| Formula | Symmetry | Case | Functional | Remark | Result |
|---|---|---|---|---|---|
| CaYCo2Ge2 | C2/m | - | r²SCAN | doubtful: it relaxed to a cell whose proportions differ from the given one's by over 8% | density of states within about 0.4 eV of the Fermi level 0.884 states/eV per atom |
| PtTiNb2S8 | P3m1 | (0001) in-plane biaxial strain of -1.2% | r2SCAN+D3(BJ) | - | lattice constant a 3.384 Å; lattice constant c 22.97 Å; density 4.996 g/cm³; mean distance to the nearest neighbour 2.430 Å; shortest distance from Nb to its first shell of neighbours 2.474 Å; longest distance from Nb to its first shell of neighbours 2.476 Å |
| MgPb2SnS4 | P2/m | uniaxial ε_[100] = +2.4%, ε_⊥ = 0 | PET-OMat-S (machine-learned potential) | - | lowest optical phonon at the zone centre (negative if imaginary) -44.33 cm⁻¹ |
| AgSbF6 (silver(I) hexafluoroantimonate) | R-3 | P = 12 GPa | AK13 | - | mean electronic relative permittivity 2.423; long-wavelength refractive index (mean over directions) 1.556 |